Calculated properties

Within SevenNet-l3i5 (machine-learned potential), TiNbPt10 [C2/m] is found to have a volume of 15.7 Å³/atom. Within DFT-HSE06, monoclinic ordered Cs2Zn0.5Cd0.5SbH [Pm] ([001] axis strained uniaxially by -1%) is found to have a calculated smallest direct gap of 1.938 eV. Within DFT-PBEsol, rhombohedral ordered Cs0.5K0.5InF3 [R3] (remark: doubtful) is found to have a mean electron effective mass of 0.67 m_e. Ti2TaNbNi2Si10 [I4/mmm] was studied in DFT-PBEsol, where its density of states within about 0.4 eV of the Fermi level equals 0.416 states/eV per atom, its shear modulus (Hill average) equals 43.60 GPa, its Young's modulus (Hill average) equals 118.8 GPa, its elastic constant C11 equals 285.4 GPa, its elastic constant C12 equals 81.17 GPa and its elastic constant C13 equals 76.65 GPa.